Computed values

BLYP gives a (11-20)-oriented InAl2N3 surface (P3m1, no. 156) (9.8 Å thick) an electron affinity (EA) of 3.9 eV.
r2SCAN gives a (010)-oriented ordered Sc0.75Al0.25N surface (C2/m, no. 12) (7.7 Å thick) an electron affinity (EA) of 2.6 eV.
r2SCAN predicts that the (11-20) surface of Hg2Zn3S5 (R3m) (7.8 Å film) has an electron affinity (EA) of 4.3 eV.
HSE06@PBE predicts that a (101)-oriented rutile germanium dioxide surface (4.8 Å thick) has an electron affinity (EA) of 4.2 eV.
r2SCAN gives the (100) facet of ZnSnN2 (zinc tin nitride) (Pca21, no. 29) (5.9 Å thick) an electron affinity (EA) of 4.6 eV.
In experiments on TiO2 (phase not stated), the electron affinity is 4.8 eV (single crystal, (110) face, derived from measured work function minus bulk Fermi level depth, UPS and conductivity). PBEsol predicts that a (110)-oriented bronze-phase titanium dioxide surface (10.7 Å thick) has an electron affinity (EA) of 4.6 eV.
PBEsol predicts that a nanosheet of SnPt2S2Te2Se2 has an electron affinity (EA) of 4.3 eV.
When ZrO2 (phase not stated) is measured, the electron affinity is 2.4 eV. HSE06@PBE gives a (100)-oriented polar orthorhombic zirconia surface (7.9 Å thick) (remark: doubtful: the cells may differ in a second way, such as a distortion that only some of them made, so their differences needn't come from the stated change) an electron affinity (EA) of 3.0 eV.
LDA predicts that a nanosheet of 1T-hafnium diselenide (P-3m1, no. 164) (2L) has an electron affinity (EA) of 5.3 eV.
PBEsol predicts that a (111)-oriented antifluorite lithium telluride surface (Fm-3m, no. 225) (7.4 Å thick) has an electron affinity (EA) of 1.7 eV.
Measurements on SnS (Pnma) find an electron affinity of 3.65 eV (single crystal, 300 K, XPS and IPES). LDA predicts that a nanosheet of α-tin monosulfide (2L) has an electron affinity (EA) of 3.6 eV.
HSE06@PBE predicts that a nanosheet of Hf3S4Se2 (Cm, no. 8) (number of layers: 1) has an electron affinity (EA) of 4.7 eV.